BEEF-vdW on rev-vdW-DF2 geometries run on clean monoclinic HfO₂(-111), ordered monolayer of the carboxylic acid C7H5F9O2 (R-COOH → RCOO* + H*, R = 1H,1H,2H,2H-perfluorohexyl, H* on a surface anion), 3.44 molecules per nm², 3 per cell (remark: this kind of calculation missed its lab check; such changes were mostly too negative) finished: work function change upon coating (vacuum level shift, no band bending) = -0.64 eV
PBEsol on rescaled r2SCAN geometries run on iridium (Ir) (Fm-3m), freestanding 5.01 nm (100) film, 26 atomic layers (remark: this method missed its lab check on elements' work functions) finished: work function Φ = 5.68 eV